Compound  Case  Theory  Remark  Base-10 logarithm of the per-site net rate in s⁻¹ at 150 °C, assuming no competing reactions  Base-10 logarithm of the per-site net rate in s⁻¹ at 250 °C, assuming no competing reactions  Base-10 logarithm of the per-site net rate in s⁻¹ at 350 °C, assuming no competing reactions
amorphous HfO2 surface with an OH density of 6.7 nm⁻²  reaction O-H* + Hf(OiPr)4 → O-Hf(OiPr)3* + iPrOH (Hf(OiPr)4 = tetraisopropoxohafnium) at a full inhibitor layer of bis(dimethylamino)dimethylsilane (bound by SiMe2(NMe2)2 + H* → SiC4H12N* + C2H7N; 1.7 per nm²), 1.19 nm² cell, gas at 10 Pa  transition-state theory on optB88-vdW//r²SCAN+rVV10  not checked against measurements; a surface atom is drawn up, over an unknown barrier; crowded by its periodic images; from a constrained structure, not a true saddle; one patch of a glass that a learned potential made; the top may be a constrained point on the way into the layer; with estimated vibrations  -4.4  -4.3  -4.4